Computed values

When Al4InGaP4As2 in Cm, no. 8 (+4.5% [001] uniaxial strain, lateral dimensions fixed) is calculated with PBEsol (remark: doubtful), the conduction-band effective mass is 0.34 mₑ.

We ran PBEsol on Mg3Hg2SeTe4 in R3m (+2% biaxial strain in the (0001) plane, other dimensions held) and found that its conduction-band effective mass is 0.04 mₑ.